{"formula": "an N dangling bond (backed by two Al and one Ga) with O in place of the N near the interface of Si3N4 on the polar faces of Al0.25Ga0.75N", "case": "1.0 Å into the Al0.25Ga0.75N from interface 2, the N face, (000-1), of Al0.25Ga0.75N against Si3N4", "xc": "HISS", "remark": "one site in one model; shallow levels aren't counted", "stable charge across the gap of Al0.25Ga0.75N [e]": 0.00}